Calculations on GeO₈SiSn₂ (#35) (-3% uniaxial strain along [001]) with SevenNet-0 (machine-learned potential) yield a volume of 11 Å³ per atom.

Calculations on Nb₃ReS₄Se₄ (#156) (at 4 GPa) with GFN1-xTB (tight binding) yield a volume of 16 Å³ per atom.

With GFN1-xTB (tight binding), we obtain for AlGa₇P₆Sb₂ (#6) (-2% biaxial strain in the (001) plane) a volume of 23 Å³ per atom.

Calculations on Al₆As₅P (#156) with DFT-LDA yield a volume of 22 Å³ per atom.

Calculations on TaNbAsP (Imm2) (-1.5% biaxial strain in the (001) plane) with MACE-MPA-0 (machine-learned potential) yield a volume of 16 Å³ per atom.

Calculations on Mg₂O₃Zn (#187) (+1.2% uniaxial strain along [1-100]) with GGA-PBEsol yield a volume of 11 Å³ per atom.

Calculations on Ba2ZrPbO6 (I4/m) with MS2 yield a volume of 15 Å³ per atom.

With SevenNet-l3i5 (machine-learned potential), we obtain for MoRu (#123) a volume of 15 Å³ per atom.